First-principles data

tetragonal ordered BeS₀.₅Se₀.₅ (P-4m2), +1.6% strain along [110], no Poisson relaxation
functional: PBEsol+D3(BJ)
calculated electronic band gap: 2.27 eV